Calculated properties

## zinc oxide, point defect P<sub>O</sub>, charge 0, spin 1/2, about C1 symmetry, nucleus: Zn with 3 O at 1.95 to 1.98 Å and 1 P at 2.29 Å, 2.29 Å from the atom with the most spin
HSE06 results
zinc-67 nuclear quadrupole coupling constant (NQCC): 14.3 MHz
quadrupole asymmetry parameter: 0.81
Voronoi spin population of the atom: 0.053 electrons
site-projected net spin of s character (PAW sphere): 0.003 electrons
l = 1 component of the spin population in the atom's PAW sphere: 0.016 electrons
d-orbital spin population in the atom's PAW sphere: 0.018 electrons